- rubidium iodate (space group R3m): r2SCAN ⟨V_Bader⟩(Rb) 26.0 Å^3, ⟨V_Bader⟩(I) 15.9 Å^3, ⟨V_Bader⟩(O) 17.3 Å^3
- KH2SCl (space group Pmma): r²SCAN+rVV10 formation energy relative to the convex hull 39 meV per atom, cohesive energy (E_coh) 2.98 eV/atom, volumetric mass density 1.60 g cm⁻³
- Dy-123 (DyBCO): r2SCAN occupation n_5p per Ba atom 5.9, Ba 5p-band center vs. E_F (occupied states) -10.89 eV, occupation n_5d per Dy atom 1.2, Dy 5d-band center vs. E_F (occupied states) -3.71 eV, occupation n_3d per Cu atom 9.2, Cu 3d-band center vs. E_F (occupied states) -2.78 eV
- MgNa2GeO4 (space group Pc): r2SCAN electron effective mass m_e* along the b direction 0.41 m₀, electron m* at 3° relative to the a axis 0.42 m₀, m_e* at 3° from the ab-plane normal 0.43 m₀
- Zn5Te4S (space group Imm2): HSE06 theoretical band gap 1.97 eV
- Ga3Pt4CaSr2 (space group P-4m2): r2SCAN average Sr Bader charge 1.43 e, average Ca Bader charge 1.30 e, average Pt Bader charge -1.28 e, average Ga Bader charge 0.32 e
- Pd6CrTi (space group P4/mmm): r2SCAN occupation n_3d per Ti atom 2.6, Ti 3d-band center vs. E_F (occupied states) -2.58 eV, occupation n_3d per Cr atom 4.8, Cr 3d-band center vs. E_F (occupied states) -1.61 eV, occupation n_4d per Pd atom 9.3, Pd 4d-band center vs. E_F (occupied states) -2.95 eV
- RbCdAsF6 (space group P312): r2SCAN energy spacing of the two uppermost valence bands 2.09 eV
- PdNa2Br6 (space group P21/c): r²SCAN+rVV10 EFG V_zz (Na) 0.30 ×10²¹ V/m², Na-site field-gradient asymmetry parameter 0.89, unsigned quadrupole coupling constant (QCC) of Na 0.756 MHz, highest zero-field quadrupole resonance frequency of the Na nuclei 0.425 MHz
- RhNiY6 (space group Pmc21): r2SCAN nickel site moment 0.09 Bohr magnetons, rhodium site moment 0.06 Bohr magnetons
- PaMnRbN3 (space group P21/m): r2SCAN modulus of the Mn atomic spin moment with SO coupling 2.77 Bohr magnetons
- TaTi3Ge2C2 (space group P3m1): r2SCAN Ti 3d contribution to N(E_F) in states per eV per Ti atom 0.66, Ta 5d contribution to N(E_F) in states per eV per Ta atom 0.54, Ge 4s contribution to N(E_F) in states per eV per Ge atom 0.018, Ge 4p contribution to N(E_F) in states per eV per Ge atom 0.22, C 2p contribution to N(E_F) in states per eV per C atom 0.053